{"formula": "TaNbP₂", "sg": "Cm", "xc": "r2SCAN", "average volume per atom [Å3/atom]": 15.8}
{"formula": "MgSiN2", "sg": "P3m1", "xc": "PBE", "average volume per atom [Å3/atom]": 11.2}